[r2SCAN] magnesium chromium titanium sulfide Mg2Cr3TiS8 [R-3m]: electric field gradient (EFG) Vzz at magnesium nuclei = -0.027 ×10²¹ V/m², Mg-site field-gradient asymmetry parameter = 0.00, magnitude of e²qQ/h at the Mg site = 0.132 MHz, Mg NQR frequency ν_NQR (highest line) = 0.040 MHz, electric field gradient (EFG) Vzz at chromium nuclei = -0.78 ×10²¹ V/m², Cr-site field-gradient asymmetry parameter = 0.47
[r2SCAN] La-Rh-Sn compound LaRh4Sn [F-43m]: electric field gradient (EFG) Vzz at lanthanum nuclei = 0.00 ×10²¹ V/m², electric field gradient (EFG) Vzz at rhodium nuclei = -1.81 ×10²¹ V/m², Rh-site field-gradient asymmetry parameter = 0.00, electric field gradient (EFG) Vzz at tin nuclei = 0.00 ×10²¹ V/m²
[r2SCAN+U] lithium calcium nickel fluoride Li2CaNiF6 [R3]: electric field gradient (EFG) Vzz at calcium nuclei = 1.59 ×10²¹ V/m², Ca-site field-gradient asymmetry parameter = 0.00, magnitude of e²qQ/h at the Ca site = 1.57 MHz, Ca NQR frequency ν_NQR (highest line) = 0.336 MHz, electric field gradient (EFG) Vzz at nickel nuclei = 0.067 ×10²¹ V/m², Ni-site field-gradient asymmetry parameter = 0.00
[r2SCAN+U] MgMn2(PO4)2 [C2/c]: electric field gradient (EFG) Vzz at magnesium nuclei = 0.98 ×10²¹ V/m², Mg-site field-gradient asymmetry parameter = 0.76, magnitude of e²qQ/h at the Mg site = 4.73 MHz, Mg NQR frequency ν_NQR (highest line) = 1.30 MHz
[r2SCAN] Ba3Er2O5Cl2 [I4/mmm]: electric field gradient (EFG) Vzz at chlorine nuclei = 1.20 ×10²¹ V/m², Cl-site field-gradient asymmetry parameter = 0.00, magnitude of e²qQ/h at the Cl site = 2.37 MHz, Cl NQR frequency ν_NQR (highest line) = 1.18 MHz
[r2SCAN] Sc-Mg-Rh compound Sc2MgRh2 [P4/mbm]: electric field gradient (EFG) Vzz at scandium nuclei = 1.93 ×10²¹ V/m², Sc-site field-gradient asymmetry parameter = 0.40, magnitude of e²qQ/h at the Sc site = 10.3 MHz, Sc NQR frequency ν_NQR (highest line) = 2.17 MHz, electric field gradient (EFG) Vzz at magnesium nuclei = 2.32 ×10²¹ V/m², Mg-site field-gradient asymmetry parameter = 0.00
[r2SCAN] rubidium sodium tungsten oxide RbNa3WO5 [C2/m]: electric field gradient (EFG) Vzz at rubidium nuclei = -2.86 ×10²¹ V/m², Rb-site field-gradient asymmetry parameter = 0.39, magnitude of e²qQ/h at the Rb site = 9.24 MHz, Rb NQR frequency ν_NQR (highest line) = 4.74 MHz, electric field gradient (EFG) Vzz at tungsten nuclei = -36.3 ×10²¹ V/m², W-site field-gradient asymmetry parameter = 0.49
[r2SCAN] BiAlO3 [R-3c]: electric field gradient (EFG) Vzz at bismuth nuclei = 22.9 ×10²¹ V/m², Bi-site field-gradient asymmetry parameter = 0.00, magnitude of e²qQ/h at the Bi site = 233 MHz, Bi NQR frequency ν_NQR (highest line) = 38.9 MHz, electric field gradient (EFG) Vzz at aluminum nuclei = 0.27 ×10²¹ V/m², Al-site field-gradient asymmetry parameter = 0.00